Calculated properties

- α-cristobalite SiO2(101) surface with 4.9 single silanol groups/nm², reaction O-H* + SiH3Me → O-SiH2Me* + H2 (first ligand exchange), 1.63 nm² cell: transition-state theory on HSE06-D3(BJ)//r²SCAN+rVV10 (remark: r2SCAN+rVV10 missed its lab check on barriers) log10(k_f/s⁻¹) at 300 °C starting from the adsorbed pre-reaction complex -2.7, log10(k_f/s⁻¹) at 400 °C starting from the adsorbed pre-reaction complex -0.7
- β-Si3N4(0001) with 6.0 NH2 and 6.0 NH per nm², etch step (*N)2(*NH)Ge(NH2) + HF(g) + H2O(g) → (*N)2(*NH)GeF + H2O(g) + NH3(g) (HF replacing NH2, with H2O as the proton's relay; Ge in place of the reacting Si atom), 1.50 nm² cell: transition-state theory on HSE06-D3(BJ)//r²SCAN+rVV10 with a ωB97M-V cluster correction (remark: r2SCAN+rVV10 missed its lab check on barriers) log₁₀[k(25 °C)/s⁻¹] for reaction from the adsorbed complex -4.8, log₁₀[k(250 °C)/s⁻¹] for reaction from the adsorbed complex 2.8, log₁₀[k(600 °C)/s⁻¹] for reaction from the adsorbed complex 6.8
- Ge(100)-(2×1) with one SH and one H on each dimer, all SH on the same side of the dimer row, etch step (*Ge)2(*GeH)Ge(SH) + H2O(g) + H2O(g) → (*Ge)2Ge(OH)(SH) + *GeH2 + H2O(g) (H2O breaking the Ge-Ge dimer bond, with a second H2O as the proton's relay), at a site where one Ge atom starts bonded to S at 2.26, Ge at 2.45, Ge at 2.46, Ge at 2.50 Å, 1.28 nm² cell: transition-state theory on rev-vdW-DF2//r²SCAN+rVV10 (remark: r2SCAN+rVV10 missed its lab check on barriers; this method's largest rise lies between other states) log10 of the rate coefficient in s⁻¹ for crossing the activation barrier from the adsorbed state, 25 °C -8.1, log10 of the rate coefficient in s⁻¹ for crossing the activation barrier from the adsorbed state, 250 °C 0.4, log10 of the rate coefficient in s⁻¹ for crossing the activation barrier from the adsorbed state, 600 °C 4.9